DFT results

4H-carborundum, F-F pair (F_i–F_i), in its lowest form at each charge by DFT-HSE06 (remark: the pair may not be bound; not checked against measurements) -> E_f(strained) − E_f(unstrained) for q = -2 at EF = E_VBM, hydrostatic ΔV/V0 = -1.5% 393 meV, E_f(strained) − E_f(unstrained) for q = -2 at EF = E_VBM, hydrostatic ΔV/V0 = +1.5% -381 meV, strain-induced shift in formation energy under -2% in-plane biaxial strain on (001), q = -2, EF = E_VBM 731 meV, strain-induced shift in formation energy under +2% in-plane biaxial strain on (001), q = -2, EF = E_VBM -1062 meV, strain-induced shift in formation energy for the lowest-energy defect orientation, uniaxial stress along [100], -1% strain, q = -2, EF = E_VBM 39 meV, strain-induced shift in formation energy for the lowest-energy defect orientation, uniaxial stress along [100], +1% strain, q = -2, EF = E_VBM -246 meV
elemental silicon, substitutional Mn (Mn_Si), in its lowest form at each charge by DFT-HSE06 -> E_f(strained) − E_f(unstrained) for q = -2 at EF = E_VBM, hydrostatic ΔV/V0 = -1.5% 63 meV, E_f(strained) − E_f(unstrained) for q = -2 at EF = E_VBM, hydrostatic ΔV/V0 = +1.5% -66 meV, strain-induced shift in formation energy for the lowest-energy defect orientation, uniaxial stress along [110], -1% strain, q = -2, EF = E_VBM -126 meV, strain-induced shift in formation energy for the lowest-energy defect orientation, uniaxial stress along [110], +1% strain, q = -2, EF = E_VBM -108 meV